When GaAl3N3Sb (space group Cm) is calculated with PET-MAD-S 1.6 (machine-learned potential), the shear modulus (Hill average) is 41.07 GPa, the Young's modulus (Hill average) is 107.0 GPa, the Poisson's ratio (Hill average) is 0.303, the longitudinal speed of sound in a polycrystal is 5.957 km/s, the transverse speed of sound in a polycrystal is 3.168 km/s and the elastic Debye temperature is 418.7 K. When Pd7Zn (space group Fm-3m) is calculated with PET-MAD-S 1.6 (machine-learned potential), the shear modulus (Hill average) is 47.13 GPa, the Young's modulus (Hill average) is 129.3 GPa, the elastic constant C11 is 202.6 GPa, the elastic constant C12 is 151.8 GPa, the elastic constant C44 is 71.15 GPa and the Poisson's ratio (Hill average) is 0.372. We ran rigid-ion Morse (force field) on the calcium magnesium tin oxide CaMgSn2O6 (space group R3) and found that its shear modulus (Hill average) is 65.76 GPa, its Young's modulus (Hill average) is 170.2 GPa, its highest zone-centre vibration of the computed cell is 743.7 cm⁻¹, its energy of mixing from CaSnO3 and MgSnO3 in the R-3 structure is 16.58 meV/atom, its Poisson's ratio (Hill average) is 0.294 and its longitudinal speed of sound in a polycrystal is 6.507 km/s. When TaRuIrCu (space group Pmmm) is calculated with PET-OMat-S (machine-learned potential), the shear modulus (Hill average) is 109.5 GPa, the Young's modulus (Hill average) is 285.3 GPa, the Poisson's ratio (Hill average) is 0.303, the longitudinal speed of sound in a polycrystal is 5.014 km/s, the transverse speed of sound in a polycrystal is 2.664 km/s and the elastic Debye temperature is 363.6 K. When ZnCdAl2Cl8 (space group P1) is calculated with HSE06+D3(BJ), the shear modulus (Hill average) is 7.21 GPa, the Young's modulus (Hill average) is 17.58 GPa, the highest zone-centre vibration of the computed cell is 549.8 cm⁻¹, the energy of mixing from CdAlCl4 and ZnAlCl4 in the P-1 structure is -1.671 meV/atom and the Poisson's ratio (Hill average) is 0.220. When CdInAsS (space group R3m) is calculated with DFT-LDA, the shear modulus (Hill average) is 23.94 GPa, the Young's modulus (Hill average) is 63.82 GPa, the elastic constant C11 is 103.1 GPa, the elastic constant C12 is 47.97 GPa, the elastic constant C13 is 40.76 GPa and the elastic constant C33 is 108.5 GPa. We ran DFT (PBEsol) on GaIn3As2PSb (space group Pm) and found that its shear modulus (Hill average) is 26.65 GPa, its Young's modulus (Hill average) is 68.82 GPa, its highest zone-centre vibration of the computed cell is 297.0 cm⁻¹, its Poisson's ratio (Hill average) is 0.291, its Vickers hardness (empirical estimate) is 4.025 GPa and its longitudinal speed of sound in a polycrystal is 4.096 km/s. We ran PET-OMat-S (machine-learned potential) on AuSnBi intermetallic (space group P3m1) and found that its shear modulus (Hill average) is 7.27 GPa, its Young's modulus (Hill average) is 20.62 GPa, its elastic constant C11 is 55.74 GPa, its elastic constant C12 is 33.26 GPa, its elastic constant C13 is 39.20 GPa and its elastic constant C33 is 47.02 GPa. We ran PET-OMAD-S (machine-learned potential) on CaSc3 intermetallic (space group P-6m2) and found that its shear modulus (Hill average) is 20.60 GPa, its Young's modulus (Hill average) is 52.53 GPa, its elastic constant C11 is 71.74 GPa, its elastic constant C12 is 26.66 GPa, its elastic constant C13 is 19.77 GPa and its elastic constant C33 is 74.61 GPa. When SrAl2S4 (space group I422) is calculated with PET-MAD-S 1.6 (machine-learned potential), the shear modulus (Hill average) is 25.78 GPa, the Young's modulus (Hill average) is 63.81 GPa, the elastic constant C11 is 62.05 GPa, the elastic constant C12 is 24.76 GPa, the elastic constant C13 is 18.88 GPa and the elastic constant C33 is 129.6 GPa. When CsLi2TeI (space group I4mm) is calculated with DFT (PBEsol), the shear modulus (Hill average) is 9.00 GPa, the Young's modulus (Hill average) is 22.39 GPa, the elastic constant C11 is 32.03 GPa, the elastic constant C12 is 5.30 GPa and the elastic constant C13 is 9.27 GPa. We ran PET-OMAD-S (machine-learned potential) on the cesium silver bromide CsAg3Br4 (space group Pm-3m) and found that its shear modulus (Hill average) is 7.42 GPa, its Young's modulus (Hill average) is 20.43 GPa, its highest zone-centre vibration of the computed cell is 206.1 cm⁻¹, its Poisson's ratio (Hill average) is 0.377, its longitudinal speed of sound in a polycrystal is 2.606 km/s and its transverse speed of sound in a polycrystal is 1.159 km/s.